PET-OMat-S (machine-learned potential) gives strontium calcium oxide (Sr₃CaO₄) [Pm-3m] a mixing energy relative to SrO and CaO in the Fm-3m structure of 33.30 meV per atom.